DFT results

rutile TiO$_{2}$ (P4$_{2}$/mnm), W$_{\mathrm{Ti}}$, charge 0, spin 1, about Cs symmetry, nucleus: Ti with 6 O at 1.99 to 2.06 Å, with the most spin / r²SCAN on HSE06 geometries / net spin on the atom (in its Voronoi cell): 0.523 electrons
monoclinic HfO$_{2}$, C$_{\mathrm{O}}$–Sn$_{\mathrm{Hf}}$ pair, charge +1, spin 1/2, on the O site with 3 Hf at a mean 2.08 Å, about C1 symmetry, nucleus: Hf with 7 O at 2.04 to 2.25 Å, 3.07 Å from the atom with the most spin / DD-PBE0 on HSE06 geometries (remark: this charge is never the stable one) / net spin on the atom (in its Voronoi cell): 0.007 electrons
c-Si, W$_{\mathrm{Si}}$, charge -1, spin 1/2, about D2d symmetry, nucleus: Si with 4 Si at 2.35 to 2.36 Å, 4.52 Å from the atom with the most spin, mean of 8 alike / DD-PBE0 on HSE06 geometries / net spin on the atom (in its Voronoi cell): 0.001 electrons
zinc-blende GaP (F-43m), Cd on Ga's site next to O on P's site, charge -1, spin 1/2, about C3v symmetry, nucleus: Ga with 1 O at 2.05 Å and 3 P at 2.38 to 2.40 Å, with the most spin, mean of 3 alike / r²SCAN on HSE06 geometries (remark: this charge is never the stable one; probably depends on the cell's size) / net spin on the atom (in its Voronoi cell): 0.100 electrons